polar orthorhombic (Pca21) ZrO2 with Ce on 12.5% of the cation sites (clamped to the polar phase's (001) plane at +2% biaxial strain, in its own lowest orientation, one quasi-random Zr28Ce4O64 cell) was studied in r²SCAN+rVV10, where its mean Bader charge of Ce equals 2.42 e, its mean Bader charge of Zr equals 2.69 e and its mean Bader charge of O equals -1.33 e.
Within r²SCAN+rVV10, Ce:HfO2 in the antipolar Pbca phase, 12.5 cation% Ce (epitaxially strained to the (111) plane of the polar phase at 0% biaxial strain, in its own lowest-energy orientation, single Hf28Ce4O64 SQS) is found to have a mean Bader charge of Ce of 2.41 e, a mean Bader charge of Hf of 2.73 e and a mean Bader charge of O of -1.35 e.